- In5CP2N2 [C2/m, #12]: PET-OMAD-S (machine-learned potential) (remark: doubtful: the cell and its end members may not have kept one structure) In5CN4–In5CP4 mixing energy (I4/m endmembers as reference) 118.1 meV per atom